{"formula": "rutile TiO2", "sg": "P42/mnm", "case": "vacancy of O, net spin 0 μB at charge +2 and 1 μB at charge +1", "xc": "HISS", "remark": "depends on the cell's size; such values missed their lab check", "reorganization energy in charge state +2, from the optimized geometry of charge state +1 [eV]": 1.11, "Huang–Rhys factor S for relaxation in charge state +2 from the geometry of charge state +1": 20, "effective vibrational energy ħΩ of the charge +2 state along the +2/+1 configuration coordinate [meV]": 50, "effective vibrational energy ħΩ of the charge +1 state along the +2/+1 configuration coordinate [meV]": 47}